{"formula": "5-layer stack of BN in Ab Bc Cb Ac Ca stacking", "case": "stacking notation starts at the bottom, capitals mark anions", "xc": "rev-vdW-DF2", "remark": "not checked against measurements", "V_2 − V_1 (mean electrostatic potential at each layer's atoms, layers numbered from the bottom) [mV]": 160.9, "V_3 − V_2 (mean electrostatic potential at each layer's atoms, layers numbered from the bottom) [mV]": 1.5, "V_4 − V_3 (mean electrostatic potential at each layer's atoms, layers numbered from the bottom) [mV]": -137.7, "V_5 − V_4 (mean electrostatic potential at each layer's atoms, layers numbered from the bottom) [mV]": -30.6}
{"formula": "a 6-layer stack of WS2 in AbA BcB AbA BcB AbA BcB stacking", "case": "sites lettered from the bottom, anions in capitals", "xc": "optB86b-vdW", "remark": "not checked against measurements", "V_2 − V_1 (mean electrostatic potential at each layer's atoms, layers numbered from the bottom) [mV]": -48.8, "V_3 − V_2 (mean electrostatic potential at each layer's atoms, layers numbered from the bottom) [mV]": 56.5, "V_4 − V_3 (mean electrostatic potential at each layer's atoms, layers numbered from the bottom) [mV]": -56.4, "V_5 − V_4 (mean electrostatic potential at each layer's atoms, layers numbered from the bottom) [mV]": 56.3, "V_6 − V_5 (mean electrostatic potential at each layer's atoms, layers numbered from the bottom) [mV]": -64.0}
{"formula": "5-layer stack of MoS2 in AbA CaC BcB CaC AbA stacking", "case": "stacking notation starts at the bottom, capitals mark anions", "xc": "rev-vdW-DF2", "remark": "not checked against measurements", "V_2 − V_1 (mean electrostatic potential at each layer's atoms, layers numbered from the bottom) [mV]": 71.2, "V_3 − V_2 (mean electrostatic potential at each layer's atoms, layers numbered from the bottom) [mV]": 62.0, "V_4 − V_3 (mean electrostatic potential at each layer's atoms, layers numbered from the bottom) [mV]": -62.0, "V_5 − V_4 (mean electrostatic potential at each layer's atoms, layers numbered from the bottom) [mV]": -71.2}
{"formula": "5-layer stack of WSe2 in AbA BaB CbC BaB AbA stacking", "case": "stacking notation starts at the bottom, capitals mark anions", "xc": "DFT (LDA)", "remark": "not checked against measurements", "V_2 − V_1 (mean electrostatic potential at each layer's atoms, layers numbered from the bottom) [mV]": 14.3, "V_3 − V_2 (mean electrostatic potential at each layer's atoms, layers numbered from the bottom) [mV]": 61.9, "V_4 − V_3 (mean electrostatic potential at each layer's atoms, layers numbered from the bottom) [mV]": -61.9, "V_5 − V_4 (mean electrostatic potential at each layer's atoms, layers numbered from the bottom) [mV]": -14.3}